At the rVV10 level, AuSb2S2 [P21/m] shows a lowest optical phonon frequency at Γ (imaginary shown as negative) of 40.82 1/cm.
According to PBEsol, CaLa4Au5 [P4/mmm] has a lowest optical phonon frequency at Γ (imaginary shown as negative) of 23.72 1/cm.
At the r²SCAN level, TaNb2VN4 [P3m1] shows a lowest optical phonon frequency at Γ (imaginary shown as negative) of 119.8 1/cm.
According to PBEsol, Au2AgZn [R-3m] has a lowest optical phonon frequency at Γ (imaginary shown as negative) of 44.26 1/cm.
According to PBEsol, Ti2TaMo3 [P3m1] has a lowest optical phonon frequency at Γ (imaginary shown as negative) of 136.8 1/cm.
According to PBEsol, KTi3O6 [P2_1/m] has a lowest optical phonon frequency at Γ (imaginary shown as negative) of 80.52 1/cm.
According to PBEsol, Sr2AlGeP [P2_1/m] has a lowest optical phonon frequency at Γ (imaginary shown as negative) of 57.26 1/cm.
At the MACE-MPA-0 (machine-learned potential) level, HfNb2IrO8 [Cmmm] shows a lowest optical phonon frequency at Γ (imaginary shown as negative) of 75.83 1/cm.